First-principles data

formula, symmetry, system, functional, remark, result
Cd2Zn5S5Se2, "R3m, No. 160", "antimony dopant on a sulfur site (site 4 of 5), 1 in 15", TASK, -, net μ_spin per cell 1 Bohr magnetons; maximum site-projected spin moment 0.256 Bohr magnetons
TiAu2Cu (110) surface, "P4/mmm, No. 123", 8.4 Å film, HSE06, -, WF 4.46 eV
TiSnPtS6, "R3, No. 146", "freestanding sheet, 1 layer", LDA, doubtful: it includes the strain energy of another functional's geometry, formation enthalpy -0.71 eV per atom
A15 Cr3Ge, -, "aluminum dopant on a germanium site, 1 in 8", r2SCAN, -, density of states within about 0.4 eV of the Fermi energy 0.702 states/eV per atom
W2Ru2Cu3Ni, Fmmm, -, PET-OMat-S (machine-learned potential), -, B_0 227 GPa
Pd3AuBi6Sb2, "R-3, No. 148", "zinc dopant on a gold site, 1 in 4", optB88-vdW, -, density of states within about 0.4 eV of the Fermi energy 0.443 states/eV per atom
V4MoIr5 (110) surface, "P4/mmm, No. 123", 5.8 Å film, LDA, doubtful: it includes the strain energy of another functional's geometry, surface energy 3.87 J m⁻²
Ba3HfZr2P6, C2/m, -, r2SCAN, -, mean atomic volume 24.9 Å3/atom
MgYIn, "P-62m, No. 189", "zinc dopant on a magnesium site, 16.7% Zn", HSE06, -, density of states within about 0.4 eV of the Fermi energy 0.189 states/eV per atom
M-type GdTaO4, C2/c, -, r2SCAN, -, maximum site-projected spin moment 6.751 Bohr magnetons
PdIn, "P6/mmm, No. 191", -, SOGGA, -, density of states within about 0.4 eV of the Fermi energy 0.398 states/eV per atom
CuAgAl2Te4, "I-4, No. 82", -, HSE06, -, mean atomic volume 29.1 Å3/atom
MgSc2Fe, "P4/mmm, No. 123", -, HSE06, -, computed energy gap 0.00 eV
La4Pt3Au, "Pm-3m, No. 221", "neutral gold vacancy defect, 32-atom cell, from the pure elements", HSE06, doubtful: it includes the strain energy of another functional's geometry, formation energy 1.03 eV
Sn5Ge6Si5, "P3m1, No. 156", "neutral germanium vacancy defect (site 1 of 6), 64-atom cell, from the pure elements", SevenNet-l3i5 (machine-learned potential), -, formation energy 2.73 eV
Cr2Te2BrI, "Pmm2, No. 25", "freestanding sheet, 2 layers", rVV10, -, net spin moment 1.01 μB per atom